Computed values

rutile TiO$_2$, Os$_{Ti}$ defect, charge 0, spin 1, about D2h symmetry, nucleus: Ti with 6 O at 1.92 to 1.97 Å, 3.59 Å from the atom with the most spin, mean of 4 alike by HSE06 (remark: not checked against measurements) -> ⁴⁷Ti quadrupolar coupling constant -14.2 MHz, EFG asymmetry parameter η 0.30